Task: estimate the hybrid DFT (HSE06) result for ZnBaPF (P4/nmm).
Answer: n-type Fermi surface complexity factor Nv*K* from HSE06 1.8, minimum eigenvalue of the electron effective mass tensor at the HSE06 level 0.18 m_e, largest principal electron effective mass (HSE06) 2.02 m_e, smallest HSE06 direct gap between the first and second conduction bands near the band edge 0.96 eV, assured Nv*K* for electrons (HSE06) 1.8 and assured electron DOS mass mde calculated with the HSE06 hybrid functional 0.39 m_e

Q: What does r2SCANh, of the electrons alone, at long wavelengths give for ordered Mg0.25Cd0.75Te (Amm2)?
A: The optical anisotropy Δn is 0.008 and the optical refractive index is 2.528.